First-principles data

Compound; Case; Theory; Mean nearest-neighbour distance [Å]; Height difference between the highest and lowest nuclei in the film [Å]; Closest atom–atom distance [Å]
face-centered cubic Ir(001) surface; 9.6 Å thick; PBEsol; 2.648; 7.493; 2.633